- monoclinic S₂TeZn₃ (Cc), Sᵢ, Δμ at the growth limit of lowest defect ΔHf: r2SCAN with HSE06 band edges (remark: further charges may be stable) formation energy with Fermi level at valence band top (charge +2) 2.27 eV, formation energy with Fermi level at valence band top (charge 0) 2.82 eV, formation energy with Fermi level at valence band top (charge -2) 7.01 eV